With LDA, we obtain for Si6C (I-4m2) a DOS near EF (about ±0.4 eV) of 0.057 states/eV per atom.